DFT results

formula, functional, Rh-O separation at the saddle point for the dissociating bond [Å], "imaginary frequency of the transition state (magnitude, rigid slab) [cm^-1]", net Bader charge on the adsorbate in the activated complex [e], zero-point energy correction to the forward activation energy [eV]
RhO(CH2CHCH2)* dissociation to Rh(CH2CHCH2)* + O* at the (111) surface of rhodium, rev-vdW-DF2, 2.77, 23, -0.50, -0.01